Computed values

Task: estimate the rVV10 result for a 2D sheet of monoclinic Hf2Se10V2Zr (space group C2/m) (1 layer).
Answer: cleavage energy E_cl 0.43 J/m^2

Task: estimate the B3PW91 result for tetragonal Al2BiP (space group I-42d).
Answer: computed band gap 1.91 eV

Task: estimate the DFT (LDA) result for the (111) facet of L12 Tl3Y (10.8 Å film) (remark: doubtful: it includes the strain energy of another functional's geometry).
Answer: surface energy 0.80 J/m^2

Task: estimate the DFT-r2SCAN result for tetragonal ordered FeSi0.5Ge0.5 (space group P4/mmm) (remark: doubtful).
Answer: DOS within ~0.4 eV of E_F 0.368 states/eV per atom